{"compound": "0.25 ML O(fcc)/Ir(111)-(2×2)", "system": "surface Ir atom (bonded to 9 Ir, and to C of the adsorbate; 1.1 Å below the adsorbate-free surface's top heavy atom) beside intact adsorbed dicobalt hexacarbonyl tert-butylacetylene, coverage 0.98 per nm²", "method": "r2SCAN+rVV10", "remark": "at best metastable, as a reacted form is lower", "shortest Ir–Ir bond [angstrom]": 2.71, "largest bond length d(Ir–Ir) [angstrom]": 2.79, "substrate–adsorbate bond distance d(Ir–C) [angstrom]": 2.01}